One N2 molecule in low-k organosilicate glass (SiCOH) with a 1:3 CH3:Si ratio (Si30C10O55H30 supercell) (at one supercell's bottleneck, with a closest N–H contact of 2.46 Å and its centre 1.83 Å from the nearest atom of the empty host) was studied in r2SCAN+rVV10 (remark: not checked against measurements; the glass is a bond-switching model), where its barrier to permeation (highest point of the easiest path through the glass, relative to the free gas) equals 0.36 eV, its barrier to diffusion (highest point of the easiest path through the glass, relative to the lowest site) equals 0.58 eV and its zero-point correction to the barrier to permeation equals 0.04 eV.
CH2C* → CHC* + H* on the Si-terminated tetragonal MoSi2(112) surface was studied in harmonic transition-state theory on rev-vdW-DF2 (remark: this method missed its lab check on barriers; the surface itself rearranges), where its log10 of the forward rate constant in s⁻¹ (200 °C) equals -1.2, its log10 of the forward rate constant in s⁻¹ (300 °C) equals 1.3 and its log10 of the forward rate constant in s⁻¹ (400 °C) equals 3.1.
Within ωB97X-D3(BJ), the gas-phase oxidative addition CoCp(CO) + SiH4 → CoH(SiH3)Cp(CO) is found to have a Hirshfeld charge on the Co in the first reactant of 0.15 e, a Si-H distance (reacting bond in the second reactant) of 1.48 Å, a Si-H Mayer bond order (reacting bond in the second reactant) of 0.96 and a Hirshfeld charge on the Si in the second reactant of 0.29 e.
Within PBEsol ΔSCF on r2SCAN+rVV10 geometries, an Al atom (in C2H6Al; bonded to 2 C, and to 2 O of the surface) of the adsorbed product of the step O-SiMe3* + Al2Me6 → O-Al2Me5* + SiMe4 (earlier: SiMe3(NMe2) binds at O-H and loses NMe2 as HNMe2) on hydroxylated alpha-phase Al2O3 (0001) with 15.3 × 10¹⁴ bridging OH groups per cm² (adsorbate coverage of 0.73 per nm²) (remark: its lab check passed, but had no case like this; its calibration, in a metal, may not carry over; the product may have lower forms) is found to have a core-level Al 2p3/2 binding energy (from the vacuum level of the adsorbate-free surface, calibrated to one measured line) of 77.27 eV.
gaseous SnMe3(SiMe3) (name: trimethyl(trimethylsilyl)tin) was studied in binary-encounter-Bethe (BEB) theory on Hartree-Fock orbitals with an ωB97M-V threshold (remark: not checked against measurements), where its total electron-impact ionization cross section at 70 eV equals 25.1 Å², its total electron-impact ionization cross section at 100 eV equals 24.0 Å², its total electron-impact ionization cross section at 200 eV equals 18.4 Å², its total electron-impact ionization cross section at 500 eV equals 10.5 Å² and its total electron-impact ionization cross section at 1000 eV equals 6.30 Å².
Within transition-state theory on rev-vdW-DF2//r2SCAN+rVV10 (no better than guessing on published processes), the initial uptake of tricarbonyl(2,3-dimethylbutadiene)ruthenium after the inhibitor 3-hexyne (100 Pa; a layer with a one-molecule gap in each cell wherever it stays) on clean Ru(0001) vs. a-Si3N4, σ(NH2) = 4.3 nm⁻², σ(NH) = 4.3 nm⁻² (p_precursor = 10 Pa) (remark: this method missed its lab check on sticking probabilities; first steps on ideal surfaces, not a film's selectivity; one patch of a glass that a learned potential made; the slab has a lower form; this approach missed its lab check on selectivity; uptake on Ru(0001) is rough) is found to have a log10 of the uptake rate on Ru(0001) over that on Si3N4 (150 °C) of -1.4, a log10 of the uptake rate on Ru(0001) over that on Si3N4 (250 °C) of -1.6 and a log10 of the uptake rate on Ru(0001) over that on Si3N4 (350 °C) of -1.7.
Tricarbonyl(trimethylenemethane)ruthenium adsorbed on a full inhibitor layer of methanethiol (bound by MeSH → CH3S* + ½ H2; 6.1 per nm²), less one molecule per cell, on clean Cu(111) (in-plane cell area 1.48 nm²) was studied in transition-state theory on r2SCAN+rVV10 (remark: not checked against measurements; with estimated vibrations), where its Arrhenius activation energy of molecular desorption (250 °C) equals 0.70 eV, its log10 of the prefactor of molecular desorption in s⁻¹ (250 °C) equals 17.6, its log10 of the rate constant of molecular desorption in s⁻¹ (150 °C) equals 9.1, its log10 of the rate constant of molecular desorption in s⁻¹ (250 °C) equals 10.8 and its log10 of the rate constant of molecular desorption in s⁻¹ (350 °C) equals 11.8.
Within r2SCAN meta-GGA, Co at the (11-23)[1-100] symmetric tilt boundary in hexagonal close-packed Ru (replacing Ru, 1.21 solute atoms per nm²) (remark: the functionals differ on the solute's moment) is found to have a magnetic moment of the Co solute of 1.76 μB.
Randomly distributed N interstitials in elemental rhodium (space group Fm-3m, no. 225) (concentration of 2.9 per 100 host sites, no thermal vibrations, isotropic average) was studied in PBEsol + Kubo-Greenwood (remark: not checked against measurements), where its residual resistivity equals 7.0 μΩ cm and its residual resistivity per defect concentration equals 2.4 μΩ cm per % of sites.
B19 MoIr (DFT-r2SCAN optimised structure, b_0 < a_0 < c_0) was studied in LAK + Boltzmann transport with a constant relaxation time (remark: the same calculation in r2SCAN missed its lab check on Hall coefficients for a constant mean free path), where its ordinary weak-field Hall coefficient at 295 K (negative if electron-like) (field along a) equals 2.16 ×10⁻¹⁰ m³/C, its ordinary weak-field Hall coefficient at 295 K (negative if electron-like) (field along b) equals 2.56 ×10⁻¹⁰ m³/C, its ordinary weak-field Hall coefficient at 295 K (negative if electron-like) (field along c) equals 1.28 ×10⁻¹⁰ m³/C and its ordinary weak-field Hall coefficient at 295 K (negative if electron-like) (averaged over directions) equals 2.00 ×10⁻¹⁰ m³/C.
Within r2SCAN+SOC, BaIrP (space group P213) (r2SCAN structure) is found to have a mean Fermi velocity of 4.06 ×10⁵ m/s.
Within transition-state theory on ωB97M(2)//ωB97M-V with Lindemann falloff, the gas-phase reaction Sc(acac)3 → Sc(acac)2(CH3) + CH3C(O)CHCO (acac: acetylacetonate) (remark: the same calculation in ωB97M-V missed its lab check on main-group rates; the saddle lies below the separated products; a bond opens before this saddle, over an unknown barrier) is found to have a log10 of an upper bound on the rate constant in s⁻¹ (300 °C, in 100 Pa of N2) of -14.0.
Within r2SCAN meta-GGA, one added water molecule (whole or as two hydroxyls) in amorphous In-Ga oxide (In:Ga = 2:1) (at a site beside a void where it rests at charge 0 as two hydroxyls, with O bonded to Ga at 1.86 Å, In at 2.16 Å, and O bonded to Ga at 1.87 Å, In at 2.17 Å, Fermi level at the conduction band minimum, against water vapour) (remark: a learned potential made the glass; not checked against measurements, and a related check on crystals missed; without dispersion; one site in one model) is found to have a formation energy (charge 0) of -0.89 eV.
Within transition-state theory on r2SCAN+rVV10, a single Ir adatom on Ir(111) with 25% of the surface-layer atoms replaced by Si (remark: not checked against measurements; probably depends on the cell's size; the program warned about an electronic state; the added element's arrangement is assumed; the prefactor is assumed, and may be tenfold off) is found to have a rate per path of exchange with a surface atom (25 °C) of 1.5e+08 s⁻¹, a rate per path of exchange with a surface atom (100 °C) of 1.6e+09 s⁻¹, a rate per path of exchange with a surface atom (250 °C) of 2.6e+10 s⁻¹ and a rate per path of exchange with a surface atom (400 °C) of 1.3e+11 s⁻¹.
Within RPBE//r2SCAN+rVV10, H2O adsorbed on a full inhibitor layer of acetic acid (bound by AcOH → C2H3O2* + ½ H2; 5.6 per nm²) on clean TiN(100) (in-plane cell area 1.78 nm²) (remark: r2SCAN+rVV10 missed its lab check on layers' densities and losses) is found to have a molecular adsorption energy (negative if bound) of -0.11 eV.
(0001)-oriented wurtzite Ga0.67Sc0.33N between short-circuited niobium-terminated NbN(111) electrodes (monodomain ordered-alloy ferroelectric (zigzag minority-cation chains) 8 cation layers thick, B1 NbN constrained to its in-plane lattice, abrupt interfaces) was studied in PBEsol on r2SCAN+rVV10 geometries (remark: the same calculation in HSE06 missed its lab check; the electrode is strained by up to 6.2%), where its electron barrier (interface that the polarization points away from) equals 1.00 eV, its electron barrier (interface that the polarization points toward) equals 0.83 eV, its hole barrier (interface that the polarization points away from) equals 2.05 eV and its hole barrier (interface that the polarization points toward) equals 2.23 eV.